When monoclinic Pt2Te3 [P21/m] is calculated with optB86b-vdW, the formation energy is -0.3 eV per atom.

When trigonal Co8H [P-3m1] is calculated with r²SCAN, the largest atomic moment is 1.98 μB, the magnetisation is 1.87 T, the size of the spin polarisation at Fermi level is 65 % and the lead of parallel spins over the best other order is 141 meV per magnetic atom.

We ran rev-vdW-DF2 on orthorhombic ScBC [Cmcm] and found that its volume is 11 Å³ per atom.

When rhombohedral LuAsO3 [R-3] is calculated with r2SCAN+rVV10, the density is 6.42 g/cm³, the energy above competing phases is 157 meV/atom and the cohesive energy is 5.77 eV/atom.